Crystal; Space group; Method; Result
Ag2CdSnSe2S2; No. 5; r2SCAN+SOC; "VB spin splitting 0.00 meV; valence-band spin-splitting constant 0.21 eV Å; conduction-electron spin splitting 0.00 meV; spin-splitting parameter α of the conduction band 0.28 eV Å"
CuMg14ZnO16; Pmmm; r2SCAN; total magnetic moment per atom 0.00 μB per atom
CaY2O4; No. 63; r2SCAN; "electron effective mass along [100] 0.52 m_0; b-axis electron effective mass 0.85 m_0; effective electron mass in the c direction 1.7 m_0"
Hf4MnIn3; P4/mmm; r2SCAN; "volume-specific absorption cross-section σ_abs/V of a small sphere in H₂O (400–700 nm) 14 μm²/μm³; volume-specific absorption cross-section σ_abs/V of a small sphere in H₂O (700–1350 nm) 6.0 μm²/μm³"
FrSm(SeO4)2; No. 147; r2SCAN; "hole effective mass m_h* in the (001) plane 7.2 m_0; hole eff. mass (c direction) 12 m_0"
In2Se3; Cc; r2SCAN+rVV10; stiffness coefficient c46 -6.9 GPa
Nb4Fe2In5; No. 10; r2SCAN; formation energy -0.02 eV/atom
strontium metaniobate; No. 12; r2SCAN; "mean Sr Bader volume 17.3 Å³; mean Nb Bader volume 9.6 Å³; mean O Bader volume 16.0 Å³"
C17H16Br2N2; P21; r2SCAN+rVV10; "number of electrons in occupied 4p states per Br atom 5.0; occupied Br 4p band centre relative to the VBM -2.84 eV"
InAtBr2; C2/m; r2SCAN+rVV10 shifted to the HSE06 gap; "refractive index at 589 nm in a direction 36° from the a axis 2.21; n_b(589 nm) 2.39; refractive index at 50° from [001] at a wavelength of 589 nm 2.48"
Hf2Ni2Ga; No. 65; r2SCAN; total DOS at the Fermi energy calculated with SOC 0.59 per eV per atom
BaZn2Ga2; I4/mmm; r2SCAN; "ε″ (interband, 0.5 eV) 34; ε″ (interband, 0.75 eV) 22; ε″ (interband, 1 eV) 17; ε″ (interband, 1.25 eV) 16; ε″ (interband, 1.5 eV) 16; ε″ (interband, 2 eV) 18"